| crystal | symmetry | case | method | result | lab value |
|---|---|---|---|---|---|
| TiSbSe | Immm | - | r2SCAN meta-GGA | cell parameter a 3.636 Å; b 5.594 Å; cell length c 12.50 Å; density ρ 6.493 g/cm^3; average nearest-neighbor distance 2.646 Å; average distance from Se to its 4 nearest neighbors 2.768 Å | - |
| La2PtNi3As4 | C222 | Co substituting for Ni (5-fold site), 1 in 9 | r2SCAN meta-GGA | cell parameter a 6.085 Å; b 6.086 Å; cell length c 9.529 Å; average distance from the dopant site to its 5 nearest neighbors 2.353 Å; volume change per atom -0.344 % | - |
| InGaAsSb | Pmm2 | - | r2SCAN meta-GGA | cell parameter a 4.311 Å; b 4.334 Å; cell length c 18.44 Å | - |
| monoclinic BaC₂ | C2/c | Y_{Ba}, 1-in-8 replacement | r2SCAN meta-GGA | cell parameter a 7.486 Å; b 4.760 Å; cell length c 7.796 Å; average distance from the dopant site to its 8 nearest neighbors 2.743 Å; volume change per atom -5.979 % | - |
| cubic La₅Ru₃Ga₂ | I2₁3 | Zn_{Ga}, 1-in-8 replacement | r2SCAN meta-GGA | cell parameter a 9.899 Å; average distance from the dopant site to its 3 nearest neighbors 2.707 Å; volume change per atom -0.089 % | - |
| Li2BaAs2 | I4/mmm | - | HSE06 hybrid DFT | cell parameter a 4.533 Å; cell length c 10.65 Å; density ρ 4.569 g/cm^3; average nearest-neighbor distance 2.762 Å; shortest interatomic distance 2.516 Å | - |
| trigonal Ta₂W₃Mo₄ | P-3m1 | - | DFT (PBEsol) | cell parameter a 4.466 Å; cell length c 8.266 Å | - |
| monoclinic Hf₃TiS₇Se | Cm | - | r2SCAN+D3(BJ) | cell parameter a 13.36 Å; b 3.595 Å; cell length c 12.43 Å | - |
| tetragonal BaAgBi | P4/nmm | Cd_{Ag}, 1-in-8 replacement | r2SCAN meta-GGA | cell parameter a 5.108 Å; cell length c 7.718 Å; average distance from the dopant site to its 4 nearest neighbors 3.086 Å; volume change per atom 1.048 % | - |
| IrCo7 | Fm-3m | - | DFT (PBEsol) | cell parameter a 7.053 Å | - |
| orthorhombic Bi₃AsS₆ | Cmc2₁ | Sb_{S} (next to 1 As and 3 Bi), 1-in-24 replacement | HSE06 hybrid DFT | cell parameter a 10.78 Å; b 14.03 Å; cell length c 7.227 Å; average distance from the dopant site to its 4 nearest neighbors 3.096 Å; volume change per atom 3.477 % | - |
| CdI2-type HfTe₂ | - | - | r2SCAN+D3(BJ) | cell parameter a 3.961 Å; cell length c 6.765 Å | a = 3.95, c = 6.69 Å (1T) |
| two-layer pseudowollastonite (CaSiO₃) | - | B_{Si} (site 1 of 2), 1-in-6 replacement | HSE06 hybrid DFT | cell parameter a 11.94 Å; b 6.884 Å; cell length c 10.28 Å; average distance from the dopant site to its 4 nearest neighbors 1.456 Å; volume change per atom -1.818 % | - |
| triclinic Sn₃Ge₅Si₆ | P1 | - | r2SCAN meta-GGA | cell parameter a 4.057 Å; b 7.038 Å; cell length c 12.22 Å | - |
| tetragonal SrCuO₂ | - | Br_{O}, 1-in-16 replacement | r2SCAN meta-GGA | cell parameter a 3.997 Å; cell length c 3.482 Å; average distance from the dopant site to its 2 nearest neighbors 2.228 Å; volume change per atom 5.702 % | - |
| GdVO4 | I41/a | S substituting for O, 1 in 16 | DFT (PBEsol) | cell parameter a 5.118 Å; cell length c 11.47 Å; average distance from the dopant site to its nearest neighbor 2.116 Å; volume change per atom 4.495 % | - |
| tetragonal ZrP₂S₆ | P4₂/m | C_{P}, 1-in-8 replacement | r2SCAN meta-GGA | cell parameter a 6.720 Å; cell length c 9.478 Å; average distance from the dopant site to its 4 nearest neighbors 1.829 Å; volume change per atom -3.173 % | - |
| KZnAsO4 | C2 | - | HSE06 hybrid DFT | cell parameter a 5.593 Å; cell length c 7.848 Å; density ρ 3.293 g/cm^3; average nearest-neighbor distance 1.873 Å; average distance from Zn to its 4 nearest neighbors 1.965 Å | - |
| TiNb2C2 | C2/c | Si substituting for C, 1 in 12 | r2SCAN meta-GGA | cell parameter a 5.464 Å; b 9.462 Å; cell length c 5.459 Å; average distance from the dopant site to its 6 nearest neighbors 2.374 Å; volume change per atom 3.380 % | - |
| FeIr₂Pt | - | thin (100)-oriented layer, with a thickness of about 8 Å | DFT (PBEsol) | cell parameter a 3.802 Å; b 7.580 Å; average nearest-neighbor distance 2.586 Å; z_max − z_min of the atomic positions 5.722 Å | - |
| monoclinic GaAl₄B₃P₈ | Cm | - | r2SCAN meta-GGA | cell parameter a 12.69 Å; b 7.260 Å; cell length c 6.254 Å; cell angle beta (conventional cell) 109.1 ° | - |
| HfGa2-type TiAl₂ | - | Sb_{Ti}, 1-in-8 replacement | r2SCAN meta-GGA | cell parameter a 3.978 Å; cell length c 24.58 Å; average distance from the dopant site to its 12 nearest neighbors 2.904 Å; volume change per atom 3.190 % | - |
| trigonal Co₂GaGe₂ | P-3m1 | - | r2SCAN meta-GGA | cell parameter a 4.054 Å; cell length c 4.718 Å; density ρ 8.232 g/cm^3; average nearest-neighbor distance 2.375 Å; shortest interatomic distance 2.357 Å | - |
| Ga7As5Sb2 | Imm2 | - | r2SCAN meta-GGA | cell parameter a 4.109 Å; b 28.75 Å; cell length c 5.782 Å | - |